Calculations on fcc Ni with PW91 (remark: doubtful) yield a net moment of 0.00 μB/atom. As measured, it has a saturation moment per atom of 0.615 μB.

Calculations on cubic Pb₂FeBiO₆ in Fm3̄m (under 5 GPa pressure) with PBE (remark: not the ground state) yield a net moment of 0.29 μB/atom.

Calculations on ReSTe in P-6m2 (at 6 GPa) with LDA yield a net moment of 0.00 μB/atom.

Calculations on tetragonal Li₂FeZrF₈ in I4̄ with r²SCAN yield a net moment of 0.33 μB/atom.

With r²SCAN, we obtain for cubic Cs₂TlNiF₆ in Fm3̄m a net moment of 0.10 μB/atom.

With LDA, we obtain for tetragonal V₃Fe₃Co₂ in P4̄m2 (+0.5% equibiaxial strain in (001)) a net moment of 0.95 μB/atom.

With r2SCAN+rVV10, we obtain for orthorhombic FeSe in Cmme (ε_biax = +1.5% in the (001) plane, all other strains zero) a net moment of 0.00 μB/atom.

With PBE, we obtain for Fe2In in Cmmm (on the lattice of Fe2Al) a net moment of 0.00 μB/atom.

Calculations on orthorhombic Ru₃Co in Pmm2 (cell parameters taken from Ru₃Ir) with vdW-DF2 yield a net moment of 0.27 μB/atom.

With BLYP, we obtain for NiO in R-3m (+3% biaxial strain in the (0001) plane, other dimensions held) a net moment of 0.00 μB/atom.

With PBE, we obtain for hexagonal ScRh₃Co₃P₄ in P6̄m2 a net moment of 0.00 μB/atom.

With PW91, we obtain for Co3NiCu3Zn in P-6m2 (at 8 GPa) a net moment of 0.60 μB/atom.